First-principles data

- (11-20)-oriented BaInTeO6 surface (space group P312, trigonal), 5.5 Å film: DFT (LDA) work function 7.35 eV
- MnPd4Zn3 (space group Pmmm, orthorhombic): DFT-HSE06 volume 14.5 Å³ per atom
- Ta2Pd9Te (space group P4/mmm), neutral O interstitial, 24-atom cell: DFT-r2SCAN largest shift of a host atom 0.472 Å
- ScRhIn5 (space group P4/mmm, tetragonal), substitutional Nb on the Sc site (Nb_Sc), 1 in 4: r2SCAN+SOC substitution energy 2.15 eV
- Al3B5N5P3 (space group Cm, monoclinic), neutral missing B atom (v_B) (site 1 of 5), 32-atom cell: r2SCAN+D3(BJ)-ATM (remark: doubtful: the cell, or its vacuum, may be too small for this result) net spin moment of the cell 0.500 μB, largest spin moment on one atom 0.153 μB
- Zr2VCo3 (space group R-3m, rhombohedral): DFT-r2SCAN density of states within about 0.4 eV of the Fermi level 0.917 states/eV per atom
- GeSi7 (space group R3m), neutral Si vacancy (site 7 of 14), 48-atom cell: DFT-r2SCAN (remark: doubtful: a label or description may not fit the structure that was computed) mean outward shift of the defect site's first shell of neighbours -0.576 Å
- RhPoBr, sheet: DFT (LDA) electron affinity 4.26 eV
- Mg6Ir (space group Cmcm), neutral C interstitial, 42-atom cell: HISS density of states within about 0.4 eV of the Fermi level 0.344 states/eV per atom
- LiLuF4 (space group I41/a), (001) surface, 10.5 Å film: PET-MAD-S 1.6 (machine-learned potential) surface energy 0.80 J/m²
- Hf3Pd5 (space group P4/mmm, tetragonal): MACE-MPA-0 (machine-learned potential) formation energy -0.80 eV per atom
- Mg2Ni3Si (space group R-3m, rhombohedral), neutral missing Mg atom (v_Mg), 24-atom cell, from the pure elements: SCAN (remark: doubtful: it includes the strain energy of another functional's geometry) formation energy 2.33 eV
- (100)-oriented Cs2SnBr4I2 surface (space group I4/mmm, tetragonal), 11.9 Å film: DFT-HSE06 mean distance to the nearest neighbour 2.952 Å, distance between the film's outermost nuclei 11.78 Å, shortest distance between two atoms 2.607 Å
- TaTi2C3 (space group P-3m1, trigonal), substitutional P on the C site (P_C) (next to 3 Ta and 3 Ti), 1 in 12: vdW-DF density of states within about 0.4 eV of the Fermi level 0.268 states/eV per atom
- MoAl12 (space group Im-3, cubic), substitutional W on the Mo site (W_Mo), 1 in 4: PET-MAD-S 1.6 (machine-learned potential) substitution energy 0.41 eV
- (10-11)-oriented YZr3 surface (space group P6_3/mmc, hexagonal), 7.7 Å film: DFT-PBEsol surface energy 1.49 J/m²